tetragonal Fe₂CoGe (P4/mmm, tetragonal) by MACE-MPA-0 (machine-learned potential) → lowest optical phonon at the zone centre (negative if imaginary) 139.2 cm⁻¹